Calculated properties

We ran r2SCAN+rVV10 on wallisite CuPbTlAs2S5 and found that its density is 5.68 g cm⁻³, its signed distance to the hull of all other phases (positive above) is 11 meV atom⁻¹ and its cohesive energy (E_coh) is 3.46 eV per atom. Measurements on CuPbTlAs2S5 (P-1) find a density of 5.71 g/cm³ (wallisite).
We ran HSE06 on orthorhombic ScYSrO4 (space group Pnma) and found that its computed band gap is 5.16 eV.
We ran r2SCAN+rVV10 on orthorhombic Ga2RhLa5 (space group Pbam) and found that its shear modulus is 17 GPa and its elastic modulus is 46 GPa.
We ran HSE06 on tetragonal Al4C2SeS (space group I-4) and found that its computed direct band gap is 2.28 eV.
When tetragonal CdAg2SiTe4 (space group I-4) (temperature: 600, bands: hse06, carriers: holes, doping: 19) is calculated with r2SCAN's bands fitted to HSE06's (with spin-orbit coupling), the E_CBM − E_VBM of the bands used (HSE06+SOC) is 1.26 eV.
We ran r²SCAN on the (11-20) surface of Sc6FeTe2 (space group P-62m) and found that its surface energy σ is 0.95 J/m^2.
When orthorhombic AlPtCo (space group Cmcm) is calculated with r²SCAN, the ΔHf is -0.60 eV per atom.
When alpha-lithium aluminum oxide (space group R-3m) is calculated with HSE06, the magnetization M is 0.00 μB/atom.
When hexagonal Ga3IrTi2 (space group P6_3/mmc) is calculated with r²SCAN, the V/N is 15.2 Å3/atom.
When Sc2Zr5O13 (space group R3) is calculated with r²SCAN, the V/N is 11.4 Å3/atom.
When Cu2ZnSiTe2Se2 (space group C2) is calculated with HSE06, the computed direct band gap is 1.57 eV, the computed band gap with SOC is 1.43 eV, the density is 5.43 g cm⁻³ and the signed distance to the hull of all other phases (positive above) is 19 meV atom⁻¹.
When orthorhombic Au2CaSi (space group Cmcm) is calculated with r²SCAN, the magnetization M is 0.00 μB/atom.
When ScInS3 (space group Cmc21) is calculated with derived from AMSET without the carriers' screening of phonons (r2SCAN's bands fitted to HSE06's, with spin-orbit coupling), and from the phonons' Boltzmann equation (r2SCAN+rVV10), the maximum n-type thermoelectric figure of merit at 900 K (κL scaled from 300 K) is 0.51.
We ran the Boltzmann equation for a metal (on r2SCAN's electron-phonon coupling, with PBEsol's spin-orbit correction) on trigonal TaTiN (space group P3m1) and found that its conduction-electron mean free path at room temperature calculated with r2SCAN plus any correction for spin-orbit interaction is 12.3 nm, its resistivity due to phonon scattering at room temperature, calculated with the r2SCAN functional and any correction for spin-orbit interaction is 21.83 μΩ cm, its r2SCAN resistivity of a square wire of width 8 nm at room temperature, including any spin-orbit correction is 41.0 μΩ cm, its Drude relaxation time at room temperature is 21.75 fs, its resistivity along the most resistive direction divided by that along the least resistive (r²SCAN, any spin-orbit correction included) is 1.63 and its r2SCAN electron-phonon resistivity at room temperature in the lowest-resistivity direction, including any SOC correction is 16.18 μΩ cm.
When tetragonal Al2CS (space group I-42d) is calculated with r²SCAN, the magnetization M is 0.00 μB/atom.
We ran r²SCAN on monoclinic FeY3Ge3 (space group C2/m) and found that its ΔHf is -0.80 eV per atom.
We ran r²SCAN on rhombohedral MnTb7Br12 (space group R-3) and found that its shear modulus is 13 GPa and its elastic modulus is 32 GPa.
We ran r²SCAN on the (001) facet of monoclinic In2Ti6O (space group C2/m) and found that its surface energy σ is 1.57 J/m^2.
When tetragonal Ga2Mn6C (space group P4/mmm) is calculated with r²SCAN, the density is 6.66 g cm⁻³, the signed distance to the hull of all other phases (positive above) is -3 meV atom⁻¹, the cohesive energy (E_coh) is 3.79 eV per atom and the DOS(EF) is 0.50 per eV per atom.
When the (001) surface of ZrNb2C2 (space group Immm) is calculated with r²SCAN, the surface energy σ is 2.72 J/m^2.
We ran HSE06 on Tl2GeTe5 (space group P4/mbm) and found that its computed band gap is 0.19 eV. When it is measured, the band gap is 0.17 eV (Seebeck curve shape).
We ran Boltzmann transport at a constant relaxation time (r2SCAN's bands fitted to HSE06's, with spin-orbit coupling) on rhombohedral PbSb2Te4 (space group R-3m) (temperature: 900, bands: hse06) and found that its Seebeck coefficient S at 900 K and zero doping is 17 uV/K.
We ran phonons alone in r2SCAN, at 300 K on cubic GaMg3 (space group Pm-3m) and found that its conduction-electron mean free path at room temperature calculated with r2SCAN plus any correction for spin-orbit interaction is 12.1 nm and its resistivity due to phonon scattering at room temperature, calculated with the r2SCAN functional and any correction for spin-orbit interaction is 8.10 μΩ cm.
When monoclinic Ho5S7 (space group C2/m) is calculated with r²SCAN, the ΔHf is -2.39 eV per atom.